a shorted capacitor of wurtzite AlN (0001) between Ti-ended TiN(111) electrodes, 8 cation planes thick, rock-salt TiN strained to fit the film, abrupt single-domain model, with 1/3 N added for each outermost cation at its top interface, polarized away from the top interface | PBEsol on r²SCAN+rVV10 geometries (remark: not checked against measurements; includes any change in the interface's reconstruction) | nitrogen addition energy measured from the stoichiometric interface, with an uncorrected N₂ reference at 0 K 0.75 eV per N added
wurtzite Al₀.₆₇Sc₀.₃₃N(0001) capacitor with Ru(0001) electrodes under short-circuit boundary conditions, 8 cation planes thick, ordered alloy with zigzag chains of the rarer cation, hcp Ru strained to fit the film, abrupt single-domain model, with 2/3 N added for each outermost cation at its top interface, polarized toward the top interface | r²SCAN+rVV10 (remark: not checked against measurements; includes any change in the interface's reconstruction) | nitrogen addition energy measured from the stoichiometric interface, with an uncorrected N₂ reference at 0 K -1.18 eV per N added
MFM capacitor at 0 V (ferroelectric: Pca21 Hf₀.₅Zr₀.₅O₂ (001), both electrodes: Si-terminated CoSi₂ (001)), 8 cation planes thick, ordered alloy, fluorite-type CoSi2 strained to fit the film, abrupt single-domain model, polarization counted from cubic fluorite, with 1/2 N added for each outermost cation at its top interface, polarized away from the top interface | r²SCAN+rVV10 (remark: not checked against measurements; the electrode is strained by up to 5.1%; includes any change in the interface's reconstruction) | nitrogen addition energy measured from the stoichiometric interface, with an uncorrected N₂ reference at 0 K -1.80 eV per N added
a shorted capacitor of wurtzite Al0.67Sc0.33N (0001) between Mo(110) electrodes, 8 cation planes thick, ordered alloy with zigzag chains of the rarer cation, bcc Mo strained to fit the film, abrupt single-domain model, with 1/3 N added for each outermost cation at its top interface, polarized toward the top interface | RPBE on r²SCAN+rVV10 geometries (remark: not checked against measurements; includes any change in the interface's reconstruction) | nitrogen addition energy measured from the stoichiometric interface, with an uncorrected N₂ reference at 0 K -1.49 eV per N added
a shorted capacitor of wurtzite Al0.67Sc0.33N (0001) between W(110) electrodes, 8 cation planes thick, ordered alloy with zigzag chains of the rarer cation, bcc W strained to fit the film, abrupt single-domain model, with 1/3 N added for each outermost cation at its top interface, polarized toward the top interface | PBEsol with a finer k-mesh on r²SCAN+rVV10 geometries (remark: not checked against measurements; includes any change in the interface's reconstruction) | nitrogen addition energy measured from the stoichiometric interface, with an uncorrected N₂ reference at 0 K -2.13 eV per N added